First-principles data

formula & space group & case & method & result & observed \\
\hline
HfCoNiIn & I-4m2 & - & DFT-r2SCAN & lattice constant a 4.424 Å; c 6.261 Å; ρ$_{calc}$ 11.13 g/cc; nearest-neighbor distance averaged over all atoms 2.710 Å; mean In–neighbor distance (8 nearest neighbors) 2.710 Å & - \\
rhombohedral ordered In$_{1.5}$Al$_{0.5}$S$_3$ & #146 & - & DFT-r2SCAN & lattice constant a 6.462 Å; c 17.36 Å; ρ$_{calc}$ 4.473 g/cc; nearest-neighbor distance averaged over all atoms 2.476 Å & - \\
triclinic PdNiAuIn intermetallic & #2 & - & DFT-r2SCAN & lattice constant a 3.787 Å; b lattice parameter 4.009 Å; c 4.097 Å; ρ$_{calc}$ 12.73 g/cc; nearest-neighbor distance averaged over all atoms 2.757 Å; mean Au–neighbor distance (12 nearest neighbors) 2.804 Å & - \\
tetragonal iridium nickel germanide (IrNiGe$_4$) & #123 & - & DFT-r2SCAN & lattice constant a 4.116 Å; c 5.739 Å; ρ$_{calc}$ 9.245 g/cc; nearest-neighbor distance averaged over all atoms 2.486 Å; mean Ni–neighbor distance (8 nearest neighbors) 2.474 Å & - \\
In3GaAs3Sb & Pm & +1.5% uniaxial strain along [001] & DFT-r2SCAN & lattice constant a 7.504 Å; b lattice parameter 4.295 Å; c 7.628 Å; ρ$_{calc}$ 5.472 g/cc; nearest-neighbor distance averaged over all atoms 2.592 Å; shortest center-to-vertex distance in the Sb coordination polyhedron 2.658 Å & - \\
Al2BAs3 & P3m1 & -1% uniaxial strain along [0001] & DFT-r2SCAN & lattice constant a 3.822 Å; c 9.385 Å; ρ$_{calc}$ 4.049 g/cc; nearest-neighbor distance averaged over all atoms 2.265 Å; shortest center-to-vertex distance in the B coordination polyhedron 2.068 Å; maximum distance from B to its first-shell neighbors 2.299 Å & - \\
8H-SiC & P63mc & +3% uniaxial strain along [0001] & DFT-r2SCAN & lattice constant a 3.072 Å; c 20.74 Å; ρ$_{calc}$ 3.143 g/cc; nearest-neighbor distance averaged over all atoms 1.892 Å; shortest center-to-vertex distance in the C coordination polyhedron 1.891 Å; maximum distance from C to its first-shell neighbors 1.939 Å & unstrained SiC (8H, P63mc): a = 3.078, c = 20.108 Å; unstrained SiC (phase not stated): density = 3.2 g/cm³ (fibre) \\
rhombohedral ordered Si$_{0.5}$Ge$_{0.1}$Sn$_{0.4}$ & #160 & at 2 GPa & DFT-r2SCAN & lattice constant a 4.152 Å; c 50.76 Å; ρ$_{calc}$ 4.521 g/cc; nearest-neighbor distance averaged over all atoms 2.432 Å; shortest center-to-vertex distance in the Sn coordination polyhedron 2.557 Å; maximum distance from Sn to its first-shell neighbors 2.801 Å & - \\